formula; space group; system; method; mean outward shift of the defect site's first shell of neighbours [Å]; largest shift of a host atom [Å]
Rb2KAt3; P-3m1, #164; neutral vacancy on the At sublattice (next to 3 K and 3 Rb), supercell of 24 atoms; DFT-r2SCAN; -0.018; 0.036
CuSeO4; C2/c, #15; neutral vacancy on the Se sublattice, supercell of 36 atoms; DFT-r2SCAN; -0.796; 1.760